Simulation summary

compound & symmetry & case & theory & lowest q = 0 optical phonon frequency ν$_{opt}$ (minus sign if imaginary) [1/cm] \\
\hline
NiAs-type NiTe & P63/mmc & -1.5% biaxial strain in the (0001) plane & DFT-PBEsol & 116.2 \\